Simulation summary

We ran PBE on tetragonal Ba2HfZrO6 (P4/mmm) and found that its volume per atom is 15.0 A^3/atom. When a nanosheet of WMoS4 is calculated with PBE, the electron affinity (EA) is 3.87 eV. We ran rev-vdW-DF2 on a nanosheet of orthorhombic Ge2TeSe (Pmc21) (N = 2 layers) (remark: doubtful: the cells may differ in a second way, such as a distortion that only some of them made, so their differences needn't come from the stated change) and found that its electron affinity (EA) is 3.90 eV. When tetragonal MgSn3O4 (I4mm) is calculated with PBE0@PBE, the calculated min. direct gap is 3.210 eV. We ran SCAN on a sheet of SnGeNBr and found that its electron affinity (EA) is 4.53 eV. When tetragonal antimony oxybromide (P4/nmm) is calculated with PBE+D3(BJ), the volume per atom is 19.9 A^3/atom. We ran PBE on a Se(Te) center in B3 beryllium telluride (1-in-16 replacement) (remark: doubtful: it includes the strain energy of another functional's geometry) and found that its energy of substitution is -0.65 eV. When the (010) surface of MgAl4 (P-1) (4.7 Å film) is calculated with PET-OMAD-S (machine-learned potential) (remark: doubtful), the surface energy γ is 1.00 J/m². We ran PET-OMat-S+D3(BJ) (machine-learned potential) on a neutral W vacancy (site 1 of 2) in W2Mo2S5Se3 (P3m1) (36-atom cell, from the pure elements) and found that its ΔE_f is 5.77 eV. When a Nb(Hf) center in tetragonal HfZrSi2O8 (I-4m2) (1-in-4 replacement) is calculated with PBE, the cell parameter a is 6.666 Å, the c is 6.002 Å, the avg. dopant–NN distance (8 neighbors) is 2.188 Å and the relative change in volume per atom is -0.159 %. We ran PET-OMat-S (machine-learned potential) on the (11-20) face of rhombohedral Mg4SiGe (R-3m) (9.0-Å-thick slab) and found that its surface energy γ is 0.74 J/m². When a Si(Ge)⁰ center (site 3 of 7) in trigonal SiGe7 (P3m1) (Si-rich environment, 72 atoms per supercell) is calculated with PBEsol, the ΔE_f is 0.03 eV. When the (110) surface of zinc-blende CdTe (F-43m) (7.0 Å film) is calculated with HSE06@PBE, the calculated bandgap is 2.11 eV. Experimentally, bulk CdTe (cubic, F-43m) has a band gap of 1.45 eV. When the (10-10) surface of alpha-Ti (P63/mmc) (5.1 Å film) is calculated with PBE, the work function is 3.97 eV. Measurements on Ti (P63/mmc) find a work function of 4.1 eV (polycrystal, preferred literature value). We ran PBE on a neutral O interstitial in Ga3Al5As8 (P3m1) (48-atom cell) and found that its largest host-atom relaxation distance is 0.592 Å. We ran r²SCAN on the (010) face of orthorhombic YSc3InN5 (Imm2) (6.9-Å-thick slab) and found that its electron affinity (EA) is 2.74 eV. When a (010)-oriented film of Ba2GeSi (thickness: approx. 8 Å, indexing: ordered cell, substitution: As for outermost Si) is calculated with PBEsol, the average distance from each atom to its closest neighbor is 2.960 Å, the thickness between the outermost atoms is 4.949 Å and the nearest-neighbour distance from a substitution site to the rest of the slab is 2.569 Å. We ran r2SCAN+rVV10 on alpha-quartz germanium dioxide and found that its calculated min. direct gap is 3.640 eV. Experiment gives GeO2 (P3221) a band gap of 6.6 eV (hexagonal, quartz type). When Sb substituting for Se in AgAlSSe (R3m) (under +3% of biaxial strain in the (0001) plane (on the ordered crystal's own axes), 1 in 7) is calculated with PBE, the energy of substitution is 1.03 eV. We ran PBEsol on tetragonal CdZnTe2 (P-4m2) and found that its cell parameter a is 4.414 Å and its c is 6.303 Å. We ran HSE06 on the (110) surface of zinc-blende GaSb (F-43m) (6.5 Å film) and found that its electron affinity (EA) is 4.55 eV. Measurements on it find an electron affinity of 4.06 eV (single crystal, (110) face, photoelectric threshold minus gap). When an In(Sn) center (site 2 of 2) in orthorhombic Sn3GeO8 (Cmmm) (1-in-6 replacement) is calculated with PBEsol, the cell parameter a is 6.667 Å, the cell parameter along the b axis is 6.641 Å, the c is 6.309 Å, the avg. dopant–NN distance (6 neighbors) is 2.141 Å and the relative change in volume per atom is 1.359 %. When the (11-20) face of hexagonal Fe2SeTe (P-6m2) (5.8-Å-thick slab) is calculated with PBE, the mean density of states in a window of roughly ±0.2 eV centred on E_F is 0.958 states/eV per atom, the spin polarization around the Fermi energy is -45.09 % and the highest spin magnetic moment among all atomic sites is 1.670 μ_B. When tetragonal strontium titanate (P4/mmm) (with +1% equibiaxial strain applied parallel to (001)) is calculated with PBE, the calculated largest energy gap near the Fermi level is 1.776 eV and the calculated energy gap between occupied and unoccupied states is 1.776 eV. In experiments on unstrained SrTiO3 (cubic perovskite, Pm-3m), the band gap is 3.2 eV.